DFT results

amorphous InGaZnO4 cooled from the melt at 270 K/ps, O atom (bonded to 1 In, 1 Ga and 1 Zn; 2.64 Å from the defect) at an O vacancy holding one H (charge +1; as H on metal; the missing O was bonded to 2 In, 1 Ga and 1 Zn; nearest metals Ga at 1.8 Å, In at 2.2 Å, In at 2.3 Å, Zn at 2.4 Å and In at 3.6 Å); r2SCAN (remark: not checked against measurements; a learned potential made the glass; without the cell's charged background, about 0.2 eV higher per unit of positive charge; with the core hole its sign may differ); initial-state O 1s binding-energy shift (relative to its element's mean in the defect-free film) 0.29 eV; initial-state O 1s binding-energy shift (relative to the same atom without the defect) 0.38 eV
In-Ga-Zn oxide (amorphous, 5:1:6 metal atomic ratio), O atom (of a hydroxyl; neighbours Zn at 2.03 Å (which has 4 O), In at 2.25 Å (6 O), In at 2.33 Å (6 O); H at 0.971 Å; 0.97 Å from the defect) at interstitial H (charge +1; as a hydroxyl; nearest metals Zn at 2.4 Å, Zn at 2.6 Å, In at 2.7 Å, In at 2.9 Å and Zn at 3.0 Å); r2SCAN (remark: not checked against measurements; a learned potential made the glass; without the cell's charged background, about 0.2 eV higher per unit of positive charge; with the core hole its sign may differ); initial-state O 1s binding-energy shift (relative to its element's mean in the defect-free film) 1.19 eV; initial-state O 1s binding-energy shift (relative to the same atom without the defect) 1.89 eV